Calculated properties

TiHfBrCl7 in P1 / PBE+D3(BJ) (remark: doubtful) / hole mass (harmonic mean over directions): 1.921 m_e
AlCo2Nb(110) surface in P4/mmm, 7.9-Å-thick slab / PW91 (remark: doubtful: it includes the strain energy of another functional's geometry) / surface energy: 2.29 J/m²
NbTa2P3, (10-10)-oriented film, ~10 Å slab cut parallel to {11-20} of the hexagonal parent structure, with Mo occupying the outermost Ta sites / GGA-PBEsol / work function: 4.54 eV
Ge7Si3 in R3m, neutral Ge-on-Si antisite (site 3 of 3), 40-atom cell / revPBE / theoretical widest gap near the Fermi level: 0.453 eV / theoretical gap between filled and empty levels: 0.453 eV